First-principles data

Compound	Symmetry	Functional	max. long-lived d moment (PM state) [Bohr magnetons]	max. instantaneous d moment [Bohr magnetons]	Effective mass enhancement
Ti3Au	P4/mmm	PBEsol+DMFT	0.213	1.684	1.219
Ba4Co2Ag2CN	I4/mmm	PBEsol+DMFT	1.109	1.760	3.311
HfCo5	Cmmm	PBEsol+DMFT	0.654	1.568	1.995
TiFe	Cmmm	PBEsol+DMFT	0.392	1.779	1.488